How well do first-principles methods describe D03 Ni3Sb?

Lattice constant a: calculated: GGA-PBE 5.933 Å | experiment: 5.96 Å (Fe3Al type (D0_3)); 6.05 Å (cubic); 6.066 Å (cubic)